Bi₃SbO₂Te₄ (Cm) / DFT-PBEsol / lowest optical phonon at the zone centre (negative if imaginary) 30.71 cm⁻¹
YLaAgCu (F-43m) / DFT-r2SCAN (remark: doubtful) / mean Fermi velocity 4.091 10⁵ m/s
ordered CdSe₀.₈Te₀.₂ (C2/m) / DFT (LDA) / volume 23 Å³/atom
AlVW (P3m1) / DFT-PBEsol / volume 14 Å³/atom